Calculated properties

According to PET-OMat-S (machine-learned potential), orthorhombic Ga2AlP2As (#44) has a bulk elastic modulus of 72 GPa.
At the MACE-MPA-0 (machine-learned potential) level, Cd2HgZnSe3S (Pmm2) shows a bulk elastic modulus of 44 GPa.
At the DFT (PBEsol) level, orthorhombic Al2Sn2SeS3 (#42) shows a bulk elastic modulus of 42 GPa.
Measurements on Zr2InC (MAX phase, P63/mmc) find a bulk modulus of 127 GPa. At the PET-OMAD-S (machine-learned potential) level, rhombohedral Zr2InC (#160) shows a bulk elastic modulus of 110 GPa.
At the PET-OMat-S (machine-learned potential) level, Y4AsN3 (Pm-3m) shows a bulk elastic modulus of 126 GPa.
At the PET-OMat-S (machine-learned potential) level, tetragonal HfTiMoPt (#99) shows a bulk elastic modulus of 173 GPa.
At the MACE-MPA-0 (machine-learned potential) level, Bi2Sb4O8Se (P-1) shows a bulk elastic modulus of 9 GPa.
At the DFT (PBEsol) level, orthorhombic Zr3Mn3Co3Si2Ge (#44) shows a bulk elastic modulus of 207 GPa.